DFT results

* Pb$_3$TlCa$_4$ (P4/mmm, No. 123): r2SCAN, from the optical spectrum plasma frequency of the Drude term 5.87 eV
* ReWB$_4$ (Pmma, No. 51), wavelength: 633, thickness: 10: r2SCAN, from the optical spectrum plasma frequency of the Drude term 5.47 eV
* Al3Se4 (P-3m1): r2SCAN+rVV10, from the optical spectrum plasma frequency of the Drude term 3.33 eV
* ZrY$_2$N$_3$ (P$\bar{3}$m1, No. 164): r2SCAN, from the optical spectrum plasma frequency of the Drude term 4.70 eV